Simulation summary

## HfRhNiSn (F-43m)
DFT (LDA) results
formation enthalpy: -0.7 eV per atom